RPBE on rescaled rev-vdW-DF2 geometries run on inward diffusion of F at the Al/Ru-terminated RuAl(110) surface, the most weakly bound atom of an adsorbed layer of 5.3 F atoms/nm² (4 per cell), with the others left on the surface, from its most stable site on the surface to that up to 2.15 Å deep (remark: not checked against measurements) finished: overall energy barrier without zero-point correction = 4.19 eV
RPBE on rescaled rev-vdW-DF2 geometries run on N migration at Cu(110) (toward the bulk), 1.8 × 10¹⁴ N atoms/cm², from the preferred adsorption site to the preferred site up to 2.15 Å below the surface (remark: the same calculation in rev-vdW-DF2 missed its lab check) finished: overall energy barrier without zero-point correction = 0.63 eV
BEEF-vdW on rescaled rev-vdW-DF2 geometries run on B migration at W(100) (toward the bulk), 1.2 × 10¹⁴ B atoms/cm², migration from the most favorable site no deeper than 2.15 Å to the most favorable one 2.15–4.3 Å deep (remark: not checked against measurements; a host atom moved far off its site; a lower route may have been missed) finished: overall energy barrier without zero-point correction = 3.33 eV
rev-vdW-DF2 run on inward diffusion of O at the ferromagnetic Co(0001) surface, the most weakly bound atom of an adsorbed layer of 4.2 O atoms/nm² (2 per cell), with the others left on the surface, from its most stable site up to 2.15 Å deep to that 2.15 to 4.3 Å deep (remark: not checked against measurements; a lower route may have been missed) finished: overall energy barrier without zero-point correction = 1.54 eV, barrier zero-point correction ΔZPE = -0.01 eV, pre-exponential factor at 300 °C = 6e+12 s⁻¹
r2SCAN+rVV10 run on bare (110) surface of GaSb, etch step *SbH2 + *SbH → *Sb + SbH3(g) (SbH3 forming from SbH2 and a neighbouring SbH; once the site has reacted with 3 HCl), periodic slab with a lateral area of 1.58 nm² (remark: not checked against measurements; a better way to the gas may need less; a higher saddle may lie on the way; includes a rearrangement after desorption; other bonds change too; the initial surface may have a lower form; the path doesn't form the gaseous product) finished: maximum energy increase from any state to any later state along the reaction path, counting desorption = 1.76 eV
HSE06-D3(BJ)//r2SCAN+rVV10 with a CCSD(T) cluster correction run on α-cristobalite SiO₂(101) surface with 4.9 NH₂ groups per nm², etch step (*O)3Si(NH2) + HF(g) + H2O(g) → (*O)2SiF(NH2) + *OH + H2O(g) (HF breaking the Si-O back bond, with H2O as the proton's relay), periodic slab with a lateral area of 1.63 nm² (remark: r2SCAN+rVV10 missed its lab check on barriers; a better way to the gas may need less; a lower path may exist; the surface is metastable, as it has a lower form) finished: maximum energy increase from any state to any later state along the reaction path, counting desorption = 1.69 eV
rev-vdW-DF2 run on outward diffusion of O at the Si/Ti-terminated C54-TiSi2(131) surface, axes a < b < c, the most weakly bound atom of an adsorbed layer of 5.4 O atoms/nm² (4 per cell), with the others left on the surface, from its most stable site 2.15 to 4.3 Å deep to that up to 2.15 Å deep (remark: not checked against measurements) finished: overall energy barrier without zero-point correction = 0.05 eV, barrier zero-point correction ΔZPE = -0.02 eV, pre-exponential factor at 300 °C = 5.4e+12 s⁻¹
BEEF-vdW on rescaled rev-vdW-DF2 geometries run on F migration at Pd(111) (toward the bulk), 1.7 F atoms/nm², from the most stable surface site to the most stable site 2.15–4.3 Å below the surface (remark: not checked against measurements; the saddle leads to a state with a displaced host atom) finished: overall energy barrier without zero-point correction = 3.14 eV
RPBE on rescaled rev-vdW-DF2 geometries run on outward diffusion of H at the TiN(100) surface, H areal density 1.4 nm⁻², from the energetically preferred site 2.15–4.3 Å below the surface to that in the top 2.15 Å (remark: not checked against measurements) finished: overall energy barrier without zero-point correction = 0.63 eV
r2SCAN+rVV10 on rescaled rev-vdW-DF2 geometries run on outward migration of nitrogen at Rh(100), N adlayer at 5.2 at./nm² (3 at./cell), only the most weakly held atom starting below the surface, from its energetically preferred site within a depth of 2.15 Å to its preferred surface site (remark: not checked against measurements) finished: overall energy barrier without zero-point correction = 0.12 eV
RPBE//r2SCAN+rVV10 run on hydroxylated (111) surface of bixbyite-type Y₂O₃, bearing 3.1 bridging OH groups per square nanometre, reaction O-H* + SiH3(NiPr2) → O-SiH3* + HNiPr2 (first ligand exchange), 1.94 nm² slab cell (remark: r2SCAN+rVV10 missed its lab check on barriers; a higher saddle may lie on the way; the path ends above the lowest product, and the step's own rise may be far lower) finished: energetic span δE, max(Ej − Ei) with state j after state i, desorption included = 1.10 eV
rev-vdW-DF2 run on H migration at Mo(111) (toward the bulk), 1.9 × 10¹⁴ H atoms/cm², from the preferred adsorption site to the preferred site up to 2.15 Å below the surface (remark: this method missed its lab check; run without spin, though it may be magnetic) finished: overall energy barrier without zero-point correction = 1.47 eV, barrier zero-point correction ΔZPE = 0.04 eV, pre-exponential factor at 300 °C = 5.5e+12 s⁻¹
RPBE//r2SCAN+rVV10 run on HfF₄(100) facet, ligand transfer F* + AlCl(CH3)2 → Cl* + AlF(CH3)2, which hands Cl to a top Hf atom (originally bonded to 6 F), lateral cell area of 1.52 nm² (remark: r2SCAN+rVV10 missed its lab check on barriers; a higher saddle may lie on the way; a lower path may exist; a more strongly bound state lies off this path) finished: highest overall barrier between any state and a later state, with the desorption step counted = 0.46 eV
rev-vdW-DF2//r2SCAN+rVV10 run on hydroxylated wurtzite ZnO (101̄0) with terminal OH, bridging OH and H₂O densities of 3.0, 3.0 and 3.0 nm⁻² respectively, reaction O-H* + Ti(OiPr)4 → O-Ti(OiPr)3* + iPrOH (first ligand exchange), 1.34 nm² slab cell (remark: r2SCAN+rVV10 missed its lab check on barriers; the path ends above the lowest product, and the step's own rise may be far lower) finished: energetic span δE, max(Ej − Ei) with state j after state i, desorption included = 1.29 eV
r2SCAN+rVV10 run on hydrogen-terminated InN(0001) surface, reaction CH3(g) + H* → CH4(g) (abstraction by a radical) at a surface In atom, θ_H = 0.75 ML, cell area 1.30 nm² (remark: this method missed its lab check on barriers; its electronic state is in doubt; no saddle was found) finished: energetic span δE, max(Ej − Ei) with state j after state i, desorption included = 0.32 eV
rev-vdW-DF2//r2SCAN+rVV10 run on bare (100) surface of MgO, etch step *Mg + *OH + HBr(g) → *Mg-Br + H2O(g) (HBr turning OH into H2O; once the site has reacted with 1 HBr), periodic slab with a lateral area of 1.41 nm² (remark: not checked against measurements; a barrierless path may exist; a higher saddle may lie on the way; includes a rearrangement after desorption) finished: maximum energy increase from any state to any later state along the reaction path, counting desorption = 1.20 eV
HSE06-D3(BJ)//r2SCAN+rVV10 run on bare m-WO₃(001) surface, etch step *OH + *OH → *O + H2O(g) (H2O forming from OH and a neighbouring OH; once the site has reacted with 2 HF), lateral cell area of 1.08 nm² (remark: not checked against measurements; a better way to the gas may need less; the initial surface may have a lower form) finished: highest overall barrier between any state and a later state, with the desorption step counted = 2.02 eV
HSE06-D3(BJ)//r2SCAN+rVV10 run on (010)-oriented β-Ga₂O₃ with a hydroxylated surface, 5.8 terminal and 5.8 bridge-bonded OH per nm², reaction O-H* + AlCl3 → O-AlCl2* + HCl (first ligand exchange), 1.37 nm² slab cell (remark: r2SCAN+rVV10 missed its lab check on barriers; a lower path may exist; the path ends above the lowest product, and the step's own rise may be far lower; the saddle may be that of another motion) finished: energetic span δE, max(Ej − Ei) with state j after state i, desorption included = 1.55 eV
rev-vdW-DF2//r2SCAN+rVV10 run on hydroxylated anatase TiO₂(001) surface with a terminal OH density of 4.7 nm⁻², reaction O-H* + O-Ti(OMe)3* → (O)2Ti(OMe)2* + MeOH (later ligand exchange; following O-H* + Ti(OMe)4 → O-Ti(OMe)3* + MeOH; the grafted Ti is bonded to one O and one OH of the surface), 1.28 nm² slab cell (remark: r2SCAN+rVV10 missed its lab check on barriers; may be largely strain; other bonds change too) finished: energetic span δE, max(Ej − Ei) with state j after state i, desorption included = 1.10 eV
rev-vdW-DF2//r2SCAN+rVV10 run on CdF₂(111) facet, ligand transfer F* + BCl3 → Cl* + BFCl2, which hands Cl to a top Cd atom (originally bonded to 7 F), lateral cell area of 1.50 nm² (remark: r2SCAN+rVV10 missed its lab check on barriers; a barrierless path may exist; a more strongly bound state lies off this path; the saddle may be that of another motion) finished: highest overall barrier between any state and a later state, with the desorption step counted = 0.20 eV
HSE06-D3(BJ)//r2SCAN+rVV10 run on amorphous Ta₂O₅ surface with a coverage of 4.7 OH/nm², etch step *Ta + *OH + HBr(g) → *Ta-Br + H2O(g) (HBr turning OH into H2O), Ta site with six starting O neighbours at 1.86, 1.90, 1.93, 1.97, 2.16, 2.17 Å, cell area 1.27 nm² (remark: not checked against measurements; a barrierless path may exist; a better way to the gas may need less; a higher saddle may lie on the way; one patch of a glass that a learned potential made; the saddle covers only a later part of the step; the surface is metastable, as it has a lower form) finished: maximum energy increase from any state to any later state along the reaction path, counting desorption = 0.45 eV
RPBE//r2SCAN+rVV10 run on Ru(101̄0) whose terrace holds 1.1 Cl atoms per nm², etch step *RuCl3 + *Cl → RuCl4(g) (the Ru is an adatom, and takes Cl from the terrace), lateral cell area of 0.92 nm² (remark: not checked against measurements; a structure isn't fully relaxed; its electronic state is in doubt; r2SCAN+rVV10's magnetism here may be an artefact; the open-shell product is less sure) finished: highest overall barrier between any state and a later state, with the desorption step counted = 6.01 eV
r2SCAN+rVV10 run on amorphous Si2N2O with 1.7 NH2, 3.4 OH and 3.4 NH per nm², etch step (*N)(*O)2Si(NH2) + HF(g) + H2O(g) → (*N)(*O)SiF(NH2) + *OH + H2O(g) (HF breaking the Si-O back bond, with H2O as the proton's relay), at the Si that starts bonded to O at 1.63, O at 1.64, N at 1.71 and N at 1.72 Å, whose 1.63 Å bond breaks, 1.18 nm² cell (remark: this method missed its lab check on barriers; a better way to the gas may need less; a higher saddle may lie on the way; a lower path may exist; its edge-sharing tetrahedra may be unusually reactive; one patch of a glass that a learned potential made; one site of one small amorphous model; the surface is metastable, as it has a lower form) finished: maximum energy increase from any state to any later state along the reaction path, counting desorption = 1.37 eV